Computed values

| formula | symmetry | system | functional | remark | result | experiment |
|---|---|---|---|---|---|---|
| SrLa2MnO6 | P21/c | - | PET-OMat, harmonic, on a structure that the potential relaxed and DFT didn't | - | minimum optical mode frequency at Γ from a machine-learning force field (MLFF, imaginary modes negative) 50 1/cm; highest Γ-point phonon frequency without LO-TO splitting (machine-learning potential) 599 1/cm; minimum phonon frequency over cell-doubling q-points with a machine-learned interatomic potential (negative values denote imaginary frequencies) 30 1/cm; largest imaginary phonon frequency from a machine-learning potential (given as negative, 0 if none) 0 1/cm; maximum phonon frequency (machine-learning potential) 599 1/cm; first moment of the normalised phonon DOS from a machine-learned potential 288 1/cm | - |
| LaYMo2N6 | P21/m | - | r²SCAN | - | theoretical minimum direct energy gap 1.62 eV | - |
| Ta2Te5 | P63/mmc | - | r²SCAN+rVV10 | the magnetic order is undecided | net magnetic moment μ 0.1 μB per atom | - |
| VSnAs2 | C2/m | - | r²SCAN+rVV10 | - | volume per atom 19 Å3/atom | - |
| Cr2Si | Cmcm | - | r²SCAN | - | net magnetic moment μ 0.0 μB per atom | - |
| PdTa2O7 | Pnna | - | r²SCAN+rVV10 | - | D_calc 8.44 g/cm3; energy above the lowest-energy combination of other phases 66 meV atom⁻¹; cohesive energy 6.39 eV/atom | - |
| Li2Mn2GeO5 | P21 | (101) surface | r²SCAN | - | surface energy per unit area 0.9 J m⁻² | - |
| CuAg2P | P1 | - | r²SCAN+rVV10 | - | volume per atom 16 Å3/atom | - |
| Ag2IrGa | Amm2 | - | r²SCAN | - | heat of formation -0.2 eV/atom | - |
| CuPdTe3 | P-3m1 | - | r²SCAN+rVV10 | - | volume per atom 24 Å3/atom | - |
| Cu3SF | R32 | - | r²SCAN+rVV10 | - | volume per atom 14 Å3/atom | - |
| Li6TiSi | P4/nmm | - | r²SCAN | - | D_calc 1.27 g/cm3; energy above the lowest-energy combination of other phases 115 meV atom⁻¹; cohesive energy 2.46 eV/atom; electronic density of states at the Fermi level N(EF) 0.46 per eV per atom | - |
| YFeCo | Imma | - | r²SCAN | - | maximum atomic magnetic moment μ_max 2.71 Bohr magnetons; saturation magnetic polarisation Js 0.75 T; Fermi-level spin polarization magnitude 40 %; energy gain of the FM state over the most stable alternative spin configuration 113 meV per magnetic atom | - |
| TiSe2 | Fd-3m | - | r²SCAN+rVV10 | - | D_calc 5.16 g/cm3; energy above the lowest-energy combination of other phases 20 meV atom⁻¹; cohesive energy 4.72 eV/atom; electronic density of states at the Fermi level N(EF) 0.05 per eV per atom | TiSe2 (P-3m1): cohesive energy 4.49 eV per atom (heats of formation); TiSe2 (hexagonal, P-3m1): density 5.26 g/cm³ |
| SrPrTc2O5N | I222 | - | r²SCAN | 4f moments left out | maximum atomic magnetic moment μ_max 1.16 Bohr magnetons; saturation magnetic polarisation Js 0.00 T; energy gain of the FM state over the most stable alternative spin configuration -174 meV per magnetic atom | - |
| AlN | Pa-3 | - | HSE | - | theoretical electronic band gap 3.6 eV | AlN (P63mc): band gap 6.28 eV |
| Sr2GeTcO6 | Fm-3m | - | r²SCAN | - | maximum atomic magnetic moment μ_max 1.64 Bohr magnetons; saturation magnetic polarisation Js 0.00 T; energy gain of the FM state over the most stable alternative spin configuration -45 meV per magnetic atom | - |
| Mg2Pd3Ti2O12 | P-1 | - | r²SCAN+U | - | bulk modulus B0 118 GPa | - |
| Ca5GeP2 | P21/c | - | r²SCAN | - | volume per atom 26 Å3/atom | - |
| AgAuRu2Se5 | Pca21 | - | r²SCAN+rVV10 | - | heat of formation -0.3 eV/atom | - |
| NbMnSi | P-62m | - | GGA-PBEsol | - | D_calc 7.20 g/cm3; energy above the lowest-energy combination of other phases 7 meV atom⁻¹; electronic density of states at the Fermi level N(EF) 0.58 per eV per atom | - |
| Ba4Ni5Ti4O20 | P3m1 | - | r²SCAN+U | - | D_calc 5.70 g/cm3 | - |
| Na15CaIn4O9F11 | Pm | - | r²SCAN | - | D_calc 4.04 g/cm3; cohesive energy 4.09 eV/atom | - |
| NiSc3O6 | R-3 | - | r²SCAN+U | - | maximum atomic magnetic moment μ_max 1.65 Bohr magnetons; saturation magnetic polarisation Js 0.10 T; energy gain of the FM state over the most stable alternative spin configuration 2 meV per magnetic atom | - |